- Rb4CaCd3Cl12 [Im-3m]: r²SCAN+rVV10 4p orbital population per Rb atom (occupied states) 6.0, occupied Rb 4p band center relative to the valence band maximum -8.97 eV, 4d orbital population per Cd atom (occupied states) 10, occupied Cd 4d band center relative to the valence band maximum -6.70 eV, 3p orbital population per Cl atom (occupied states) 5.7, occupied Cl 3p band center relative to the valence band maximum -1.39 eV
- LiPbScO4 [Imma]: r²SCAN + SOC valence-band spin splitting 0.00 meV, valence-band linear Rashba/Dresselhaus spin-splitting coefficient 0.00 eV Å, spin-splitting energy ΔE (CB) 0.00 meV, conduction-band spin-splitting coefficient α 0.00 eV Å
- Na4SeS [I41/amd]: r²SCAN+rVV10 mean atomic volume 24.1 A^3/atom
- Zn6Ga [R-3]: r2SCAN meta-GGA unscreened Drude ħω_p 7.30 eV, smallest principal Drude plasma energy ħω_p 6.91 eV, lowest plasmon energy ħω_pl 12.05 eV, plasmonic figure of merit −ε′/ε″ at 633 nm 0.73, fraction of incident sunlight absorbed by an opaque specimen 19 %, T_vis of a 10 nm film 8 %
- La6GeP2Te3 [C2/m]: r²SCAN+rVV10 density of states at the Fermi level 0.40 per eV per atom
- MgCdO2 [Cm]: r2SCAN meta-GGA 4d orbital population per Cd atom (occupied states) 9.9, occupied Cd 4d band center relative to the valence band maximum -6.37 eV, 2p orbital population per O atom (occupied states) 5.4, occupied O 2p band center relative to the valence band maximum -1.72 eV
- Ca2AgAl [P4/mmm]: r2SCAN meta-GGA position of the reflectivity dip 580 nm, R at the reflectance dip 42 %
- C10H12ClN3O3S [Cc]: r²SCAN+rVV10 E_form -0.24 eV per atom